Computed values

At the ωB97X-D3(BJ) level, the product complex (PC) for the ligand exchange Ta(CH3)3Cl2(g) + AlH3(g) → TaH(CH3)3Cl(g) + AlH2Cl(g) (spin-zero state) shows an Al-Cl bond distance (bond that forms during the reaction) of 2.11 Å and a Mayer bond order (MBO) of the Al–Cl bond created during the reaction of 1.12.